ZrCuSn in P-6m2, hexagonal; DFT-PBEsol; incompressibility: 121 GPa
K2YO6I in Fm-3m; DFT-PBEsol; incompressibility: 126 GPa
Al3BN2As2 in Cm, monoclinic; PET-MAD-S 1.6 (machine-learned potential); incompressibility: 127 GPa
Al4SeS3 in Cm; rVV10; incompressibility: 34 GPa
Ba2ZrPbO6 in Fm-3m, cubic; SevenNet-l3i5 (machine-learned potential); incompressibility: 135 GPa
MgCd4O5 in I4/m, tetragonal; DFT-PBEsol; incompressibility: 146 GPa
InAl3GaPAs4 in Cm, monoclinic; PET-OMAD-S (machine-learned potential); incompressibility: 66 GPa
BaHgGa2Al in I-4m2, tetragonal; DFT-PBEsol; incompressibility: 56 GPa
NbVC in P2_1/m, monoclinic; PET-OMat-S (machine-learned potential) (remark: doubtful: the cell is unstable against strain in DFT); incompressibility: 202 GPa
Ru3WO8 in Immm, orthorhombic; SevenNet-l3i5 (machine-learned potential); incompressibility: 255 GPa
Mg6SeS5 in P-62m, hexagonal; PET-OMAD-S (machine-learned potential); incompressibility: 73 GPa
Y4BiAsO4 in Cmmm, orthorhombic; MACE-MPA-0 (machine-learned potential); incompressibility: 87 GPa
WMo5C6 in P-6m2; DFT-PBEsol; incompressibility: 379 GPa
MgAl2Se4 in P-42m, tetragonal; PET-OMat-S+D3(BJ) (machine-learned potential); incompressibility: 44 GPa
CsBe4P2As in P4/mmm, tetragonal; DFT-PBEsol; incompressibility: 54 GPa
ZnAu3 in Pm-3m, cubic; PET-OMAD-S (machine-learned potential); incompressibility: 151 GPa
Ba2Pb2As2O in I4/mmm, tetragonal; DFT-PBEsol; incompressibility: 48 GPa
Ti4In3 in P6/mmm; PET-MAD-S 1.6 (machine-learned potential); incompressibility: 106 GPa
Ti2PtLiIn2 in P-6m2; DFT-HSE06; incompressibility: 117 GPa
Ag2ZrP2 in P-3m1, trigonal; PET-OMat-S (machine-learned potential); incompressibility: 101 GPa
InAlBAs3 in Pmn21; PET-OMAD-S (machine-learned potential); incompressibility: 74 GPa
ZrNbB4 in Pmma, orthorhombic, superlattice with a 2 + 2 repeat; DFT-PBEsol; incompressibility: 274 GPa
TaCr2Mn in F-43m, cubic; DFT-HSE06; incompressibility: 259 GPa
Yb2ScInO in P4/mmm; MACE-MPA-0 (machine-learned potential); incompressibility: 58 GPa